WPd2Ag [P4/mmm], -0.75% biaxial strain in the (001) plane | hybrid DFT (HSE06) | computed band gap: 0.00 eV
Cd2ZnSe2Te [I-4m2] | M06-2X | computed band gap: 3.81 eV
Zr₃Ga₅ [Pmmm, #47], cell parameters taken from Ti₃Ga₅ | DFT (PBEsol) | computed band gap: 0.00 eV
Hf₂TiGeC₄ [P3m1, #156] | PBEsol+DMFT | computed band gap: 0.89 eV
InAl4P3As2 [Imm2] | DD-r²SCANH | computed band gap: 2.46 eV
BaSrB₂Se₅ [P1, #1], cell parameters taken from BaSrB₂S₅ | DFT (r2SCAN) | computed band gap: 1.96 eV
PtInF₆ [C2/m, #12] | r²SCAN+rVV10 | computed band gap: 0.00 eV
ZnAl₂SnO₆ [P-3m1, #164], biaxial ε∥ = +2.4%, (0001) plane | r²SCAN+rVV10 | computed band gap: 0.00 eV